Simulation summary

compound, space group, case, functional, remark, result
(11-20)-oriented trigonal MoCrCN surface, "P3m1, no. 156", 7.0 Å film, r2SCAN, -, WF 4.09 eV
tetragonal AlGa2InSb4, "P-4m2, no. 115", "In_Al⁰, 32-atom cell, from the pure elements", PBEsol, -, formation energy E_f 0.14 eV
tetragonal Cu2Sr2SSeF2, "P4mm, no. 99", "Mn_Cu, 1 in 8", HSE06, "doubtful: the moment doesn't fit the electron count, so bands are partly filled on this k-mesh", computed largest energy gap near the Fermi level 2.043 eV; computed energy gap between occupied and unoccupied states 0.000 eV; cell spin magnetic moment 4.25 μB; largest local magnetic moment (spin contribution) 3.932 μB
orthorhombic Al2Pd5Y, "Fmmm, no. 69", "Sn_Al, 1 in 8", N12, doubtful: it includes the strain energy of another functional's geometry, substitution energy 0.98 eV
orthorhombic AlIn3As4, "Amm2, no. 38", -, r2SCAN, -, lattice parameter a 4.241 Å; b-axis lattice constant 8.484 Å; length of lattice vector c 11.99 Å
monoclinic Ca5SrO6, "C2/m, no. 12", "Bi_Ca (site 1 of 3), 1 in 15", r2SCAN+D4, -, cell spin magnetic moment 1 μB; largest local magnetic moment (spin contribution) 0.192 μB
tetragonal AlZnCu2Te4, "I-42m, no. 121", "Vac_Al⁰, 32-atom cell", r2SCAN, -, average DOS within approximately ±0.4 eV of the Fermi level 0.545 states/eV per atom
monoclinic Pd2SeS3, "Pc, no. 7", -, r2SCAN, doubtful: the gap is so narrow that the bands may be crossed or inverted, computed minimum direct band gap 0.912 eV
monoclinic Al3Zn3As2PS3, "Cm, no. 8", -, LDA, -, volume 20.0 Å³ per atom
Ti6Ni7Al16, Fm-3m, -, BLYP, -, average DOS within approximately ±0.4 eV of the Fermi level 0.422 states/eV per atom
monoclinic Zn4Cd2S2TeSe3, "Cm, no. 8", -, PBEsol, -, energy relative to the composition-weighted average of CdZn2STe2 and CdZn2SSe2 in their P3m1 forms 4.756 meV atom⁻¹
tetragonal NbCs2SBr5, "I4mm, no. 107", -, SCAN0, -, computed largest energy gap near the Fermi level 3.358 eV; computed energy gap between occupied and unoccupied states 3.358 eV
tetragonal AuPd14Mn, "P4/mmm, no. 123", "Cd_Pd (site 3 of 5), 1 in 28", HSE06, -, average DOS within approximately ±0.4 eV of the Fermi level 0.539 states/eV per atom; electron spin polarization in an energy window around EF -56.47 %; largest local magnetic moment (spin contribution) 4.495 μB
CrVO4-type PVO4, Cmcm, "Si substituting for P, 1 in 6", r2SCANh, not the ground state, computed largest energy gap near the Fermi level 0.972 eV; computed energy gap between occupied and unoccupied states 0.500 eV; cell spin magnetic moment 11 μB; largest local magnetic moment (spin contribution) 1.881 μB
(001)-oriented monoclinic RbO3 surface, "P21/c, no. 14", 11.2 Å film, PBEsol, -, VBM depth below vacuum 4.05 eV
(010)-oriented monoclinic Bi2Rh2Sr surface, "P21/m, no. 11", 9.5 Å film, WC, -, average DOS within approximately ±0.2 eV of the Fermi level 0.747 states/eV per atom
wurtzite-derived Zn2PN3, -, "Sb_N (next to 1 P), 1 in 18", PET-OMat-S (machine-learned potential), -, substitution energy 5.31 eV
PdPt3S4, P42/m, "P substituting for S, 1 in 16", r2SCAN+rVV10, -, substitution energy 0.72 eV
trigonal PdSc6Si2, "P31m, no. 157", "Vac_Si⁰, 27-atom cell", r2SCAN, -, average DOS within approximately ±0.4 eV of the Fermi level 1.167 states/eV per atom
TbSeO3Cl, Pnma, "(010) surface, 3.5 Å film", PBEsol, -, VBM depth below vacuum 5.15 eV
cubic InRh2Fe, "Fm-3m, no. 225", -, HSE12s, -, average DOS within approximately ±0.2 eV of the Fermi level 0.187 states/eV per atom; electron spin polarization in an energy window around EF 90.45 %; largest local magnetic moment (spin contribution) 3.872 μB
cubic Au16Pt3PdU4, "P-43m, no. 215", -, r2SCAN, doubtful: it includes the strain energy of another functional's geometry, E_form -0.26 eV per atom
monoclinic Mo3TiS7Se, "Pm, no. 6", "Vac_S⁰ (site 7 of 7), 24-atom cell, from the pure elements", r2SCAN+D3(BJ), -, formation energy E_f 3.51 eV
tetragonal BiIn, "P4/nmm, no. 129", -, SevenNet-l3i5 (machine-learned potential), -, E_form -0.01 eV per atom